DFT results

Formula  Space group  Case  Method  Theoretical band gap [eV]
Na2CdI4  I-42m  -  B3LYP+SOC  4.07
NiPt5Fe2  No. 139  -  HISS  0.00
MgZr3N  Pmmm  -3.6% biaxial strain in the (100) plane  optB88-vdW  0.00
Cs2CaCl2I2  No. 139  uniaxial strain ∥ [100]: +3%  B3PW91  5.75